Calculated properties

amorphous Al73Y17Sc10 oxynitride with 36% N by r2SCAN+rVV10 (remark: a learned potential made the glass) → ρ 3.634 g/cm3, E 162.168 GPa, average coordination number of the cations 4.698, average bond distance 1.987 Å, formation energy E$_{f}$ -2.646 eV/atom